DFT results

beta-silicon nitride, Tl_{Si} defect / the study of a defect (r²SCAN, along one configuration coordinate) / full width at half-maximum (FWHM) of the defect-related PL band at room temperature 0.63 eV / Huang–Rhys parameter S of the defect center 9.0
orthorhombic NiPrSi₂ (Cmcm, no. 63) / DFT (PBEsol) / E_f -0.9 eV/atom
orthorhombic TiZr₂N (100) (Immm, no. 71) / the study of a molecule's splitting in DFT (r²SCAN, on a path from the gas that only a learned potential relaxed) (remark: on (100)) / r2SCAN E_act for surface dissociation of H₂O (gas-phase initial state) 0.00 eV
SnVO4 (Cmmm) / HSE06 hybrid DFT / E_f -2.1 eV/atom
cubic GaPt (P2₁3, no. 198) / r2SCAN meta-GGA / calculated E_g 0.0 eV; vs experiment: band gap 0 eV (B20, a metal, no gap)
orthorhombic strontium pyroniobate (Cmc2₁, no. 36) / a search for surface states (r²SCAN) / calculated energy depth to which empty surface states extend into the bandgap 0.00 eV / calculated intrusion of filled surface bands into the bulk gap 0.03 eV / calculated combined extension of occupied and unoccupied surface states into the gap 0.03 eV
Zn3Ni36VO40 (P-1) / HSE06 hybrid DFT / atomic volume 9 Å^3/atom
tetragonal Al₃BeIr₄ (P4/mmm, no. 123) / r2SCAN meta-GGA (remark: 60% if the elements aren't told apart) / fraction of the Wulff shape covered by the predominant {hkl} family 32 %
zinc blende gallium antimonide / HSE06 hybrid DFT / magnetization M 0.0 μB per atom
triclinic Ta₈ZnMg₁₅N₂₄ (P1, no. 1) / r²SCANh / E_f -1.2 eV/atom
rhombohedral Sn₂MnSe₄ (R-3m, no. 166) / r²SCAN+rVV10 / energy of exfoliation 21.65 meV Å⁻²
orthorhombic Co₆Fe₅Ge (001) (Immm, no. 71) / the study of adsorption in BEEF-vdW (on RPBE's structures) / BEEF-vdW ensemble spread of the O* binding energy 0.23 eV